DFT results

- orthorhombic Au1 Ba1 Ge2 (Cmcm, #63): PET-MAD-S 1.6 (machine-learned potential) volume per atom 24.6 A^3/atom
- tetragonal ordered Hf$_{0.75}$Zr$_{0.25}$C (P4/mmm, #123): HISS N(E) within ~0.4 eV of E$_{F}$ 0.085 states/eV per atom
- hexagonal Ge3 Ir6 Si1 Y1 (P$\bar{6}$m2, #187), neutral iridium self-interstitial, 33-atom simulation cell: AM05 N(E) within ~0.4 eV of E$_{F}$ 0.383 states/eV per atom
- triclinic Nb4 W3 (P1, #1), neutral vacant niobium site (site 2 of 4), 35-site supercell, μ_W at the W-rich limit: HSE06 hybrid DFT (remark: doubtful: it includes the strain energy of another functional's geometry) formation energy E$_{f}$ 4.53 eV
- orthorhombic Ag1 Pd1 Sc1 (Cmcm, #63), neutral vacant silver site, 36-atom simulation cell: HSE06 hybrid DFT N(E) within ~0.4 eV of E$_{F}$ 0.395 states/eV per atom
- HfTaV (P3m1): PBEsol+DMFT highest long-lived on-site d-electron moment in the paramagnetic (PM) phase 0.691 Bohr magnetons, instantaneous d-shell moment (maximum over sites) 2.001 Bohr magnetons, effective mass enhancement 1.415
- MgLa2Co2 (Immm): DFT (PBEsol) heat of formation -0.03 eV atom⁻¹
- tetragonal Co2 Hf1 Ir2 Ti1 Zn2 (P$\bar{4}$m2, #115), neutral vacant zinc site (site 1 of 2), 32-atom simulation cell: BEEF-vdW (remark: doubtful: the average over energy may be far from the value at the Fermi level itself, and can even change the other way) N(E) within ~0.4 eV of E$_{F}$ 0.483 states/eV per atom
- AgCu8In3 (P3m1), Ge substituting for In (next to 3 Ag, 12 Cu and 1 In), 1 in 9: DFT (PBEsol) N(E) within ~0.4 eV of E$_{F}$ 0.311 states/eV per atom
- In5GaAl2As8 (Pm), neutral In vacancy (site 1 of 5), 32-atom cell: r2SCAN meta-GGA mean radial displacement of the defect's first coordination shell (positive outward) -0.231 angstrom, greatest distance moved by any host atom 0.329 angstrom
- RbBrCl2 (P63/mmc), neutral Br vacancy, 32-atom cell, from the pure elements: BEEF-vdW (remark: doubtful: it includes the strain energy of another functional's geometry) formation energy E$_{f}$ 1.53 eV
- tetragonal C3 Hf1 Ta1 V1 (I4mm, #107): PET-MAD-S 1.6 (machine-learned potential) volume per atom 10.9 A^3/atom
- tetragonal Cr1 In1 Pt6 (P4/mmm, #123): r2SCAN+rVV10 N(E) within ~0.4 eV of E$_{F}$ 0.883 states/eV per atom, spin polarisation near the Fermi level 38.36 %, highest spin moment of any atom 3.096 Bohr magnetons
- hexagonal ZnSe, manganese replacing zinc, substituted fraction x = 1/18: LMBJ net magnetic moment of the simulation cell (spin only) 5 Bohr magnetons, highest spin moment of any atom 4.239 Bohr magnetons
- monoclinic As1 Ga3 In1 Sb3 (Cm, #8): r2SCAN meta-GGA lattice parameter a 7.479 angstrom, b-axis lattice constant 4.319 angstrom, length of lattice vector c 14.30 angstrom, calculated density 5.494 g/cm3, ⟨d$_{NN}$⟩ 2.612 angstrom, average bond length from In to its 4 closest atoms 2.765 angstrom
- Ba2Al (P-62m): r2SCAN+SOC N(E) within ~0.2 eV of E$_{F}$ 1.188 states/eV per atom